{"formula": "beta-Ga2O3", "sg": "C2/m", "case": "calcium substitutional on gallium complexed with an indium substitutional on gallium, charge -1, on the Ga site with 6 O at 1.94 to 2.07 Å, atom: In with 6 O at 2.08 to 2.22 Å, part of the defect", "xc": "DFT (r2SCAN)", "ground-state partial charge on indium from Bader analysis [e]": 1.97}
{"formula": "zinc-blende InP", "case": "sodium substitutional on indium, charge -2, atom: In with 4 P at 2.50 to 2.58 Å, 4.2 Å from the defect", "xc": "DFT (r2SCAN)", "ground-state partial charge on indium from Bader analysis [e]": 0.83, "change in In Bader charge relative to the perfect crystal [e]": -0.01}
{"formula": "NbSi2", "sg": "P6222", "case": "vacancy-assisted indium migration, substituting for Si, as a complex with a vacant Si site", "xc": "DFT (r2SCAN)", "Bader charge on In at the saddle point [e]": 0.02, "m_In at the TS [μ_B]": 0, "defect relaxation volume in the saddle-point configuration [Å3]": 9.8, "nearest indium-silicon distance at the transition state [Å]": 2.64, "nearest indium-niobium distance at the transition state [Å]": 2.73}
{"formula": "HfC", "sg": "Fm-3m", "case": "one added atom of indium, on a C site, having kicked out the C atom", "xc": "DFT (r2SCAN)", "QTAIM atomic charge q(In) [e]": -0.32, "magnetic moment on the In atom [μ_B]": 0, "trace of the relaxation volume tensor [Å3]": 25.1, "minimum In-C distance [Å]": 2.22, "minimum In-Hf distance [Å]": 2.57}